{"compound": "(010)-oriented TiSi2-type TiGe2 surface", "system": "10.7 Å thick layer", "method": "PBEsol", "avg. NN distance rNN [Å]": 2.596, "film thickness t from the outermost nuclear positions [Å]": 9.745, "shortest interatomic contact [Å]": 2.552}
{"compound": "(11-20)-oriented PtSTe surface", "space_group": "P3m1", "system": "5.8 Å thick layer", "method": "PBEsol", "avg. NN distance rNN [Å]": 2.431, "film thickness t from the outermost nuclear positions [Å]": 3.753, "shortest interatomic contact [Å]": 2.303}
{"compound": "beta-PbO", "system": "isolated sheet, N = 2 layers", "method": "r2SCAN+rVV10", "avg. NN distance rNN [Å]": 2.220, "vertical distance between the top and bottom atoms [Å]": 8.670, "mean layer spacing [Å]": 5.948}
{"compound": "BiSb3Te6", "space_group": "Pm", "system": "isolated sheet, N = 2 layers", "method": "PBE+D3(BJ)", "avg. NN distance rNN [Å]": 3.025, "vertical distance between the top and bottom atoms [Å]": 17.53, "mean layer spacing [Å]": 10.08}
{"compound": "(010)-oriented Ti3MoN2 surface", "space_group": "Imm2", "system": "6.2 Å thick layer", "method": "r2SCAN", "avg. NN distance rNN [Å]": 2.014, "film thickness t from the outermost nuclear positions [Å]": 4.403, "shortest interatomic contact [Å]": 1.945}
{"compound": "(11-20)-oriented Ga2AsSb surface", "space_group": "R3m", "system": "6.3 Å thick layer", "method": "PBEsol", "avg. NN distance rNN [Å]": 2.519, "film thickness t from the outermost nuclear positions [Å]": 4.913, "shortest interatomic contact [Å]": 2.429}
{"compound": "BaAl2Si2", "space_group": "Pnma", "system": "(010) surface, 8.5 Å film", "method": "PBE", "avg. NN distance rNN [Å]": 2.636, "film thickness t from the outermost nuclear positions [Å]": 6.688, "shortest interatomic contact [Å]": 2.429}
{"compound": "(11-20)-oriented ScTaC2 surface", "space_group": "R-3m", "system": "9.5 Å thick layer", "method": "PBEsol", "avg. NN distance rNN [Å]": 2.132, "film thickness t from the outermost nuclear positions [Å]": 7.885, "shortest interatomic contact [Å]": 2.039}
{"compound": "(111)-oriented Ru3Sb surface", "space_group": "Pm-3m", "system": "9.0 Å thick layer", "method": "PBEsol", "avg. NN distance rNN [Å]": 2.648, "film thickness t from the outermost nuclear positions [Å]": 7.089, "shortest interatomic contact [Å]": 2.613}
{"compound": "(0001)-oriented Re surface", "space_group": "P63/mmc", "system": "11.2 Å thick layer", "method": "PBE", "avg. NN distance rNN [Å]": 2.685, "film thickness t from the outermost nuclear positions [Å]": 8.818, "shortest interatomic contact [Å]": 2.662}
{"compound": "(001)-oriented Mn2Fe3 surface", "space_group": "C2/m", "system": "4.4 Å thick layer", "method": "PBEsol", "avg. NN distance rNN [Å]": 2.379, "film thickness t from the outermost nuclear positions [Å]": 3.561, "shortest interatomic contact [Å]": 2.371}
{"compound": "(100)-oriented Ga2Al3As5 surface", "space_group": "Imm2", "system": "8.1 Å thick layer", "method": "PBE", "avg. NN distance rNN [Å]": 2.462, "film thickness t from the outermost nuclear positions [Å]": 6.628, "shortest interatomic contact [Å]": 2.446}